[HSE06 on r2SCAN+rVV10 geometries] Ge-doped m-Hf0.5Zr0.5O2 (space group P21/c), 6.25 cat.% Ge, with uncompensated O vacancies at 3.12% of O sites, fully relaxed, single Hf15Zr15Ge2O62 SQS (remark: not checked against measurements): relative energy (polar Pca2_1 phase = 0) = -43.9 meV per formula unit
[r2SCAN+rVV10] tetragonal P42/nmc phase of HfO2 with Sn on 3.12% of the cation sublattice and charge-uncompensated vacancies on 1.56% of the O sublattice, fully relaxed, single Hf31SnO63 SQS (remark: this method missed its lab check): relative energy (polar Pca2_1 phase = 0) = 63.3 meV per formula unit
[HSE06 on r2SCAN+rVV10 geometries] Sc-doped antipolar orthorhombic Pbca ZrO2 with 12.5% Sc on the cation sites and 3.12% charge-compensating O vacancies on the O sites, fully relaxed, single Zr28Sc4O62 SQS (remark: not checked against measurements; the polar phase is strongly distorted): relative energy (polar Pca2_1 phase = 0) = 3.4 meV per formula unit
[DFT-LDA] antipolar orthorhombic (Pbca) HfO2 with Lu on 3.12% of the cation sites and Nb on 3.12% of the cation sites, stress-free, one quasi-random Hf30LuNbO64 cell (remark: not checked against measurements): relative energy (polar Pca2_1 phase = 0) = -18.8 meV per formula unit
[r2SCAN meta-GGA] tetragonal (P42/nmc) HfO2 with Sc on 12.5% of the cation sites and F on 6.25% of the anion sites, stress-free, one quasi-random Hf28Sc4O60F4 cell (remark: the same calculation in r2SCAN+rVV10 missed its lab check; the tetragonal cell is distorted, and is tetragonal only on average): relative energy (polar Pca2_1 phase = 0) = 50.9 meV per formula unit
[DFT-LDA] O-deficient, Cr-doped monoclinic Hf0.5Zr0.5O2 (P21/c), 6.25% of cation sites holding Cr and 1.56% of O sites empty for charge neutrality, fully relaxed, single Hf15Zr15Cr2O63 SQS (remark: not checked against measurements): relative energy (polar Pca2_1 phase = 0) = -40.0 meV per formula unit
[r2SCAN+rVV10] tetragonal (P42/nmc) HfO2 with La on 12.5% of the cation sites and compensating vacancies on 3.12% of the O sites, stress-free, one quasi-random Hf28La4O62 cell (remark: this method missed its lab check; the tetragonal cell is distorted, and is tetragonal only on average; nearer to cubic than to tetragonal): relative energy (polar Pca2_1 phase = 0) = -13.0 meV per formula unit
[DFT (PBEsol)] antipolar orthorhombic (Pbca) HfO2 with Ca on 6.25% of the cation sites and Mo on 6.25% of the cation sites, stress-free, one quasi-random Hf28Ca2Mo2O64 cell (remark: not checked against measurements): relative energy (polar Pca2_1 phase = 0) = -12.4 meV per formula unit
[DFT-LDA] tetragonal (P42/nmc) Hf0.5Zr0.5O2 with Y on 3.12% of the cation sites and Ta on 3.12% of the cation sites, stress-free, one quasi-random Hf15Zr15YTaO64 cell (remark: the same calculation in r2SCAN+rVV10 missed its lab check): relative energy (polar Pca2_1 phase = 0) = 34.9 meV per formula unit
[r2SCAN meta-GGA] monoclinic (P21/c) ZrO2 with Ca on 3.12% of the cation sites, compensating vacancies on 1.56% of the O sites and uncompensated vacancies on 1.56% of the O sites, stress-free, one quasi-random Zr31CaO62 cell (remark: not checked against measurements): relative energy (polar Pca2_1 phase = 0) = -37.9 meV per formula unit
[r2SCAN meta-GGA] O-deficient, Dy-doped monoclinic Hf0.5Zr0.5O2 (P21/c), 6.25% of cation sites holding Dy and 1.56% of O sites empty for charge neutrality, fully relaxed, single Hf15Zr15Dy2O63 SQS (remark: not checked against measurements): relative energy (polar Pca2_1 phase = 0) = -45.5 meV per formula unit
[DFT-LDA] P42/nmc tetragonal ZrO2, Lu on 12.5% of cation sites, compensating O vacancies on 3.12% of O sites, fully relaxed, single Zr28Lu4O62 SQS (remark: the same calculation in r2SCAN+rVV10 missed its lab check): relative energy (polar Pca2_1 phase = 0) = -51.7 meV per formula unit
[r2SCAN meta-GGA] P21/c-phase ZrO2 with 3.12% of cation sites Y, 3.12% of cation sites Ga and 1.56% of O sites vacant to compensate charge, fully relaxed, single Zr30YGaO63 SQS (remark: not checked against measurements): relative energy (polar Pca2_1 phase = 0) = -44.0 meV per formula unit
[r2SCAN meta-GGA] Dy-doped antipolar orthorhombic Pbca Hf0.5Zr0.5O2 with 12.5% Dy on the cation sites and 3.12% charge-compensating O vacancies on the O sites, fully relaxed, single Hf14Zr14Dy4O62 SQS (remark: not checked against measurements): relative energy (polar Pca2_1 phase = 0) = -0.2 meV per formula unit
[r2SCAN meta-GGA] antipolar orthorhombic ZrO2 (space group Pbca) in which gadolinium and silicon substitute for 6.25% and 3.12% of the cations, respectively, and 1.56% of the oxygen sites are left empty to compensate, fully relaxed, single Zr29Gd2SiO63 SQS (remark: not checked against measurements): relative energy (polar Pca2_1 phase = 0) = 0.9 meV per formula unit
[r2SCAN meta-GGA] aluminum–cerium co-doped tetragonal Hf0.5Zr0.5O2 (P42/nmc), on 6.25% and 3.12% of cation sites respectively, with 1.56% of O sites vacant as compensation, fully relaxed, single Zr15Hf14Al2CeO63 SQS (remark: the same calculation in r2SCAN+rVV10 missed its lab check; the tetragonal cell is distorted, and is tetragonal only on average): relative energy (polar Pca2_1 phase = 0) = -18.6 meV per formula unit
[r2SCAN+rVV10] tetragonal (P42/nmc) HfO2 with Al on 3.12% of the cation sites, Gd on 3.12% of the cation sites and compensating vacancies on 1.56% of the O sites, stress-free, one quasi-random Hf30AlGdO63 cell (remark: this method missed its lab check; the tetragonal cell is distorted, and is tetragonal only on average): relative energy (polar Pca2_1 phase = 0) = 19.1 meV per formula unit
[r2SCAN meta-GGA] tetragonal polymorph of ZrO2 (P42/nmc) with tellurium replacing 3.12% of the host cations, fully relaxed, single Zr31TeO64 SQS (remark: the same calculation in r2SCAN+rVV10 missed its lab check): relative energy (polar Pca2_1 phase = 0) = 40.7 meV per formula unit
[r2SCAN meta-GGA] P21/c-phase Hf0.5Zr0.5O2 with 6.25% of cation sites Y, 6.25% of cation sites Sc and 3.12% of O sites vacant to compensate charge, fully relaxed, single Hf14Zr14Y2Sc2O62 SQS (remark: not checked against measurements; the polar phase is strongly distorted): relative energy (polar Pca2_1 phase = 0) = -36.8 meV per formula unit
[DFT-LDA] P42/nmc tetragonal HfO2, Cd on 9.38% of cation sites, compensating O vacancies on 4.69% of O sites, fully relaxed, single Hf29Cd3O61 SQS (remark: the same calculation in r2SCAN+rVV10 missed its lab check; the tetragonal cell is distorted, and is tetragonal only on average): relative energy (polar Pca2_1 phase = 0) = -14.3 meV per formula unit
[DFT (PBEsol)] In/Ta co-substituted Hf0.5Zr0.5O2 (monoclinic, P21/c) with cation fractions of 3.12% and 3.12%, respectively, fully relaxed, single Hf15Zr15InTaO64 SQS (remark: not checked against measurements): relative energy (polar Pca2_1 phase = 0) = -53.3 meV per formula unit
[r2SCAN meta-GGA] aluminum–gallium co-doped tetragonal ZrO2 (P42/nmc), on 6.25% and 6.25% of cation sites respectively, with 3.12% of O sites vacant as compensation, fully relaxed, single Zr28Al2Ga2O62 SQS (remark: the same calculation in r2SCAN+rVV10 missed its lab check; the polar phase is strongly distorted; the tetragonal cell is distorted, and is tetragonal only on average): relative energy (polar Pca2_1 phase = 0) = -20.3 meV per formula unit
[HSE06 on r2SCAN+rVV10 geometries] antipolar orthorhombic HfO2 (space group Pbca) in which gadolinium and scandium substitute for 6.25% and 6.25% of the cations, respectively, and 3.12% of the oxygen sites are left empty to compensate, fully relaxed, single Hf28Gd2Sc2O62 SQS (remark: not checked against measurements): relative energy (polar Pca2_1 phase = 0) = -5.6 meV per formula unit
[HSE06 on r2SCAN+rVV10 geometries] Sb-doped antipolar orthorhombic Pbca Hf0.5Zr0.5O2 with 18.8% Sb on the cation sites and 4.69% charge-compensating O vacancies on the O sites, fully relaxed, single Hf13Zr13Sb6O61 SQS (remark: not checked against measurements; the antipolar phase is strongly distorted): relative energy (polar Pca2_1 phase = 0) = 24.1 meV per formula unit
[DFT-LDA] yttrium–titanium co-doped tetragonal HfO2 (P42/nmc), on 6.25% and 3.12% of cation sites respectively, with 1.56% of O sites vacant as compensation, fully relaxed, single Hf29Y2TiO63 SQS (remark: the same calculation in r2SCAN+rVV10 missed its lab check): relative energy (polar Pca2_1 phase = 0) = 13.3 meV per formula unit
[DFT (PBEsol)] non-polar orthorhombic (Pbcn) HfO2 with Sn on 6.25% of the cation sites, stress-free, one quasi-random Hf30Sn2O64 cell (remark: not checked against measurements): relative energy (polar Pca2_1 phase = 0) = 41.2 meV per formula unit
[DFT-LDA] monoclinic (P21/c) ZrO2 with Y on 12.5% of the cation sites and compensating vacancies on 3.12% of the O sites, stress-free, one quasi-random Zr28Y4O62 cell (remark: not checked against measurements; a more distorted form of the stress-free polar phase is lower): relative energy (polar Pca2_1 phase = 0) = -31.2 meV per formula unit
[DFT (PBEsol)] Al,F-codoped t-HfO2 (P42/nmc) with 3.12% Al on the cation sublattice and 1.56% F on the anion sublattice, fully relaxed, single Hf31AlO63F SQS (remark: the same calculation in r2SCAN+rVV10 missed its lab check; the tetragonal cell is distorted, and is tetragonal only on average): relative energy (polar Pca2_1 phase = 0) = 49.7 meV per formula unit
[DFT-LDA] antipolar orthorhombic ZrO2 (space group Pbca) in which lanthanum and silicon substitute for 12.5% and 6.25% of the cations, respectively, and 3.12% of the oxygen sites are left empty to compensate, fully relaxed, single Zr26La4Si2O62 SQS (remark: not checked against measurements; the polar phase is strongly distorted): relative energy (polar Pca2_1 phase = 0) = -12.5 meV per formula unit
[r2SCAN+rVV10] antipolar orthorhombic ZrO2 (space group Pbca) in which aluminum and silicon substitute for 12.5% and 6.25% of the cations, respectively, and 3.12% of the oxygen sites are left empty to compensate, fully relaxed, single Zr26Al4Si2O62 SQS (remark: not checked against measurements; the polar phase is strongly distorted): relative energy (polar Pca2_1 phase = 0) = -38.2 meV per formula unit
[DFT (PBEsol)] Nd-doped antipolar orthorhombic Pbca HfO2 with 12.5% Nd on the cation sites and 3.12% charge-compensating O vacancies on the O sites, fully relaxed, single Hf28Nd4O62 SQS (remark: not checked against measurements; the polar phase is strongly distorted): relative energy (polar Pca2_1 phase = 0) = -1.5 meV per formula unit
[DFT (PBEsol)] O-deficient, Gd-doped monoclinic HfO2 (P21/c), 12.5% of cation sites holding Gd and 3.12% of O sites empty for charge neutrality, fully relaxed, single Hf28Gd4O62 SQS (remark: not checked against measurements): relative energy (polar Pca2_1 phase = 0) = -30.5 meV per formula unit